First-principles data

La$_{2}$BaTe$_{4}$ (Cmcm); r2SCAN+rVV10; hole mass (along c): 0.46 m_e; hole mass (along b): 2.3 m_e; hole mass (along a): 3.1 m_e
Ca2Ti6O11N2 (Cm); r2SCAN; distance to the next valence band: 0.35 eV